crystal & case & theory & remark & result \\
\hline
amorphous Zr2Al2O7 & Pt on Al's site & HSE06 & this method missed its lab check; a learned potential made the glass & σ of the vertical level E − E$_V$ over sites, q = -3 → -2 0.34 eV \\
Si–Al–Ba–Sr–O–N glass (18.6 at.% Si, 10.2 at.% Al, 10.2 at.% Ba, 5.3 at.% Sr, 31.2 at.% O and 24.5 at.% N) & - & r²SCAN+rVV10 & a learned potential made the glass & ρ 3.94 g cm⁻³ \\
GeAsSe glass (atomic ratio Ge:As:Se = 23:17:60) & - & r²SCAN+rVV10 & a learned potential made the glass; this method failed its lab check; its conductivities tend to be low & κ$_{AF}$(100 K) 0.132 W/m·K; κ$_{AF}$(150 K) 0.141 W/m·K; κ$_{AF}$(200 K) 0.146 W/m·K; κ$_{AF}$(250 K) 0.148 W/m·K; κ$_{AF}$(400 K) 0.150 W/m·K; κ$_{AF}$(500 K) 0.151 W/m·K \\
Si$_{22.2}$Ca$_{9.3}$Ba$_{7.4}$O$_{61.1}$ glass & - & r²SCAN+rVV10 & a learned potential made the glass & ρ 3.35 g cm⁻³ \\